Simulation summary

TASK on r²SCAN geometries predicts that the P6₃mc phase of GaN with 1.39% of its nitrogen atoms replaced by antimony (6.1×10²⁰ cm⁻³) (periodic neutral impurities, r2SCAN lattice of the undoped host, spin-orbit coupling neglected) (remark: not checked against measurements) has a calculated mean energy of the Sb p level in the gap (above the valence band edge) of 0.77 eV, a calculated bottom of the Sb p level in the gap (above the valence band edge) of 0.67 eV, a calculated top of the Sb p level in the gap (above the valence band edge) of 0.88 eV, a filling of the Sb p level in the gap of 100 % and a share on Sb of the Sb p level in the gap of 37 %.
r²SCAN on r²SCAN+rVV10 geometries predicts that the reaction Si-O + H2 → Si-H + H-O of one molecule with one Si-O bond in non-crystalline ZrSiO4 (for one 1.61 Å Si–O bond chosen for a low-energy transition state, attacked Si bonded to 4 O, leaving O bonded to 1 Si and 1 Zr with a bond angle of 126°) (remark: not checked against measurements; a learned potential made the glass; the search is unsure in glasses with a metal) has an energy of the molecule beside the bond before it reacts (relative to the free gas and the empty glass) of 0.09 eV.
HSE06 gives Sn on Si's site next to interstitial Co in diamond cubic Si (space group Fd-3m) (charge +1, spin 1, about C2v symmetry, nucleus: Co with 9 Si at 2.40 to 2.77 Å and 1 Sn at 2.85 Å, part of the defect and with the most spin) a net spin on the atom (in its Voronoi cell) of 1.813 electrons, a net s spin on the atom (in its PAW sphere) of 0.010 electrons, a net p spin on the atom (in its PAW sphere) of 0.009 electrons and a net d spin on the atom (in its PAW sphere) of 1.801 electrons.
HSE06 predicts that Ga replacing Si near the interface of a SiO2 overlayer on Si3N4 (1.1 Å from interface 2 in a-SiO2, coordinated by 1 N and 3 O) (remark: one site in one model; this method missed its lab check) has an isotropic N-14 hyperfine coupling of the atom with the most spin (charge state 0) of 24.5 MHz.
r2SCAN gives a Zn atom (with a share of the trapped electrons; neighbours O at 1.95, 1.99 and 2.05 Å; nearest metal In at 2.54 Å; 4.71 Å from the defect) at interstitial H (charge -1; as a hydroxyl; nearest metals Zn at 2.3 Å, In at 2.6 Å, Ga at 2.8 Å, In at 2.9 Å and Zn at 3.0 Å) in amorphous In-Ga-Zn-O (In:Ga:Zn = 5:1:3) (remark: a learned potential made the glass; it may ionize in a larger cell; metals trap two of the electrons, and in HSE06 such forms are almost never as stable as charge +1) a gain of s electrons in the atom's sphere (relative to the same atom without the defect) of 0.07.
HSE06 gives a Zn–Ti defect pair (Zn_Al–Ti_Al) in wurtzite aluminum nitride (space group P6_3mc) (charge +1, spin 1/2, about Cs symmetry, nucleus: N with 4 Al at 1.89 to 1.90 Å, 2.93 Å from the atom with the most spin) an isotropic ¹⁴N hyperfine coupling a of 2.79 MHz, an axial ¹⁴N hyperfine coupling b (A∥ = a + 2b) of 2.74 MHz, a quadrupole coupling eQVzz/h of ¹⁴N of 0.34 MHz, a field-gradient asymmetry η of 0.12, a net spin on the atom (in its Voronoi cell) of 0.048 electrons and a net s spin on the atom (in its PAW sphere) of 0.002 electrons.
PBEsol on HSE06 geometries predicts that a Ga–Ga defect pair (Ga_Si–Ga_Si) in zinc-blende SiGe (space group F-43m) (an ordered alloy, charge -1, spin 1/2, about C2v symmetry, nucleus: Si with 4 Ge at 2.39 to 2.41 Å, 4.58 Å from the atom with the most spin, mean of 4 alike) (remark: the cell is far too small for this state; the isotropic part lacks core polarization) has an isotropic ²⁹Si hyperfine coupling a of 1.08 MHz and an axial ²⁹Si hyperfine coupling b (A∥ = a + 2b) of -0.83 MHz.
HSE06 on r²SCAN geometries gives the nearest metal to an H on metal at an O vacancy holding two H (charge 0) in amorphous In-Ga-Zn oxide (In:Ga:Zn = 3:1:2) (remark: such values missed their lab check; a learned potential made the glass; some sites include a lasting rearrangement of the glass) a size of the quadrupole coupling C_Q of ⁶⁷Zn (mean over 5 sites where that is Zn) of 23.2 MHz, a size of the quadrupole coupling C_Q of ⁶⁷Zn (lowest of 5 sites where that is Zn) of 11.0 MHz, a size of the quadrupole coupling C_Q of ⁶⁷Zn (highest of 5 sites where that is Zn) of 36.4 MHz and a scatter (1σ) of the size of the quadrupole coupling C_Q of ⁶⁷Zn (over 5 sites where that is Zn) of 9.7 MHz.
RPBE//rev-vdW-DF2 predicts that RuO4 adsorbed on Ru/Si-terminated CsCl-type RuSi(110) precovered with 6.2 Cl per nm² (supercell area of 0.97 nm²) (remark: the same calculation in rev-vdW-DF2 missed its lab check on clean surfaces; the surface itself rearranges; the layer rearranges into a higher form than its reference, and a lower one may exist; the search may have missed a lower arrangement of the layer) has an adsorption energy (negative if bound) of -1.40 eV and a change in adsorption energy from the clean surface (positive if weaker) of 1.75 eV.
HISS gives C on O's site in HfO2 (space group Pca21) (on the O site with 3 Hf neighbours at a mean 2.10 Å, net spin 0 μB at charge 0 and 1 μB at charge -1, in a metastable form at charge -1) a mass-weighted displacement ΔQ between the charge states (0/-1) of 5.82 amu^½ Å and a largest displacement of an atom between the charge states (0/-1) of 0.66 Å.
PBEsol on HSE06 geometries predicts that a N–Cl defect pair (N_O–Cl_O) in baddeleyite (zirconia) (charge +1, spin 1/2, on the O site with 3 Zr at a mean 2.09 Å and the O site with 3 Zr at a mean 2.09 Å, about C1 symmetry, nucleus: Cl with 3 Zr at 2.42 to 2.63 Å and 3 O at 2.65 to 2.71 Å, part of the defect, 2.8 Å from the atom with the most spin) (remark: this charge is never the stable one; the isotropic part lacks core polarization; in a test radical the isotropic part was over 25% off the all-electron value) has an isotropic ³⁵Cl hyperfine coupling a of -0.40 MHz and an axial ³⁵Cl hyperfine coupling b (A∥ = a + 2b) of 0.76 MHz.
r2SCAN predicts that a Zn atom (bonded to 4 O; 3.97 Å from the defect) at interstitial H (charge +1; as a hydroxyl; nearest metals Zn at 2.4 Å, Zn at 2.5 Å, Zn at 2.7 Å, In at 2.8 Å and Zn at 3.0 Å) in amorphous ternary oxide containing indium and zinc in a mole ratio of 1 to 3 (remark: such values missed their lab check; a learned potential made the glass) has a quadrupole coupling C_Q of ⁶⁷Zn of -21.3 MHz and a field-gradient asymmetry η of 0.79.